Q: What does DFT-r2SCAN give for a N_{C}-N_{C} pair in 4H-silicon carbide (4H polytype, charge 0, Cs symmetry, local vibrational mode: the 2nd highest of 2, in a phonon gap) (remark: its lab check passed, but had no case like this)?
A: The harmonic isotopic shift on replacing both ¹⁴N atoms of the defect with ¹⁵N is -13.3 cm-1 and the Δω_harm (²⁸Si→³⁰Si, one Si at 1.86 Å from defect N) is -2.4 cm-1.